InGaZnO4 [P2/m], W on In's site next to interstitial O, Ga and Zn ordered in rows, charge +1, on the In site with 6 O at 2.17 to 2.23 Å, atom: W with 7 O at 1.82 to 2.18 Å, part of the defect; HSE06 ΔSCF on r2SCAN geometries (remark: such values missed their lab check, which had only other elements); W 4f core-level binding energy shift relative to substitutional W on the Ga site in charge state +3: -1.44 eV
α-GaN, W_Ga, charge +3, atom: W with 4 N at 1.88 Å, part of the defect; r2SCAN ΔSCF (remark: such values missed their lab check, which had only other elements; the reference defect: metastable, as the same atoms form a lower defect); W 4f core-level binding energy shift relative to interstitial W in charge state 0: 5.45 eV; initial-state W 4f binding-energy shift with respect to the W interstitial with charge 0: 5.44 eV; final-state screening term in ΔEB(W 4f) relative to W_i(q = 0): 0.01 eV
2H-WSe2, v_W, 2H polytype, at the measured lattice, charge 0, atom: W with 6 Se at 2.44 to 2.56 Å, 3.3 Å from the defect; PBEsol ΔSCF on r2SCAN geometries (remark: such values missed their lab check, which had only other elements; the ground state's spin is unsure; less sure, as charge may have moved towards the hole); W 4f XPS chemical shift relative to the defect-free host: 0.10 eV
4H-SiC, W_Si, 4H polytype, charge +2, on the Si site with 4 C at 1.88 to 1.89 Å, atom: W with 4 C at 1.96 Å, part of the defect; r2SCAN ΔSCF (remark: such values missed their lab check, which had only other elements); W 4f core-level binding energy shift relative to interstitial W in charge state 0: 4.26 eV; initial-state W 4f binding-energy shift with respect to the W interstitial with charge 0: 4.45 eV; final-state screening term in ΔEB(W 4f) relative to W_i(q = 0): -0.19 eV
2H-WS2, C_S, 2H polytype, at the measured lattice, charge 0, atom: W with 1 C at 2.02 Å and 5 S at 2.41 to 2.44 Å, 2.0 Å from the defect; HSE06 ΔSCF on r2SCAN geometries (remark: such values missed their lab check, which had only other elements); W 4f XPS chemical shift relative to the defect-free host: -0.18 eV
h-BN on monolayer WSe2, W atom (bonded to 6 Se at 2.52 Å; 3.2 Å into the monolayer WSe2 from the interface) in a stack; PBEsol ΔSCF on HSE06+D3(BJ) geometries (remark: atoms' shifts narrowly missed their lab check; one small model of the interface); core-level W 4f binding-energy shift (relative to the mean line inside the monolayer WSe2): 0.00 eV; initial-state part of the W 4f shift (relative to the mean line inside the monolayer WSe2): 0.00 eV; final-state (screening) part of the W 4f shift (relative to the mean line inside the monolayer WSe2): 0.00 eV
HfZrO4 [Pc], N on O's site next to W on Hf's site, polar orthorhombic phase, Hf and Zr in alternate (001) planes, charge +1, on the O site with 2 Hf at 2.04 to 2.13 Å and 1 Zr at 2.17 Å, atom: W with 1 N at 1.76 Å and 6 O at 1.99 to 2.36 Å, part of the defect; r2SCAN ΔSCF (remark: such values missed their lab check, which had only other elements); W 4f core-level binding energy shift relative to substitutional W on the Hf site in charge state +2: -1.28 eV; initial-state component of the W 4f XPS chemical shift, referenced to tungsten substituting for hafnium in the +2 charge state: -1.35 eV; core-hole screening contribution to the W 4f binding-energy shift with respect to substitutional W_Hf with charge +2: 0.07 eV
single-layer WS2 with an amorphous HfO2 overlayer, W atom (bonded to 6 S at 2.39 to 2.40 Å; 3.1 Å into the monolayer WS2 from the interface) in a stack; PBEsol ΔSCF on HSE06+D3(BJ) geometries (remark: atoms' shifts narrowly missed their lab check; one small model of the interface); core-level W 4f binding-energy shift (relative to the mean line inside the monolayer WS2): 0.00 eV; initial-state part of the W 4f shift (relative to the mean line inside the monolayer WS2): 0.00 eV; final-state (screening) part of the W 4f shift (relative to the mean line inside the monolayer WS2): 0.00 eV
W(001)/o-Hf0.5Zr0.5O2/W(001) capacitor with an excess of 6.0 O/nm², W atom (bonded to 1 O at 2.16 Å and 10 W at 2.73 to 3.28 Å; bonded to the added O; 3.1 Å into the electrode from the electrode's outer plane that the polarization points towards) at interstitial O (3.0 Å into the electrode from the electrode's outer plane that the polarization points towards) in a stack; LAK ΔSCF on r2SCAN geometries (remark: atoms' shifts narrowly missed their lab check; one small model of the interface; the stack has a lower, rebuilt form); W 4f BE shift vs. the same atom without the defect: 0.37 eV
single-layer WSe2 with an amorphous Al2O3 overlayer, W atom (bonded to 6 Se at 2.52 to 2.53 Å; 3.2 Å into the monolayer WSe2 from the interface) in a stack; PBEsol ΔSCF on HSE06+D3(BJ) geometries (remark: atoms' shifts narrowly missed their lab check; one small model of the interface); core-level W 4f binding-energy shift (relative to the mean line inside the monolayer WSe2): 0.01 eV; initial-state part of the W 4f shift (relative to the mean line inside the monolayer WSe2): 0.01 eV; final-state (screening) part of the W 4f shift (relative to the mean line inside the monolayer WSe2): 0.00 eV
W(110)/m-HfO2(010)/W(110) stack with 5.6 extra O atoms per nm², W atom (bonded to 1 N at 1.97 Å, 1 O at 2.09 Å and 8 W at 2.75 to 3.29 Å; bonded to the added N; in the electrode's outer plane) at interstitial N (1.7 Å into the monoclinic HfO2(010) from the electrode's outer plane) in a stack; LAK ΔSCF on r2SCAN geometries (remark: atoms' shifts narrowly missed their lab check; one small model of the interface; atoms move off their sites); W 4f BE shift vs. the same atom without the defect: 0.44 eV
single-layer WSe2 with an amorphous HfO2 overlayer, W atom (bonded to 5 Se at 2.49 to 2.53 Å and 2 W at 3.09 to 3.11 Å; 2.5 Å from the defect's centre; 3.1 Å into the monolayer WSe2 from the interface) at a Se vacancy (charge 0; 1.6 Å into the monolayer WSe2 from the interface) in a stack; r2SCAN ΔSCF on HSE06+D3(BJ) geometries (remark: atoms' shifts narrowly missed their lab check; one small model of the interface); core-level W 4f binding-energy shift (relative to the mean line inside the monolayer WSe2 without the defect): 0.08 eV
m-HfO2, O_i-W_Hf associate, charge 0, atom: W with 8 O at 1.88 to 2.47 Å, part of the defect; r2SCAN ΔSCF (remark: such values missed their lab check, which had only other elements); W 4f core-level binding energy shift relative to substitutional W on the Hf site in charge state +2: -0.81 eV; initial-state component of the W 4f XPS chemical shift, referenced to tungsten substituting for hafnium in the +2 charge state: -0.76 eV; core-hole screening contribution to the W 4f binding-energy shift with respect to substitutional W_Hf with charge +2: -0.05 eV
W(110)/a-Al2O3/W(110) stack with 6.2 extra O atoms per nm², W atom (bonded to 2 O at 2.03 to 2.17 Å and 8 W at 2.62 to 3.20 Å; 4.6 Å from the defect's centre; in the electrode's outer plane) at Cl on O's site (1.8 Å into the amorphous Al2O3 from the electrode's outer plane) in a stack; LAK ΔSCF on r2SCAN geometries (remark: atoms' shifts narrowly missed their lab check; one small model of the interface; the stack has a lower, rebuilt form; includes a wider rearrangement of the stack; atoms move off their sites); W 4f BE shift vs. the same atom without the defect: -0.58 eV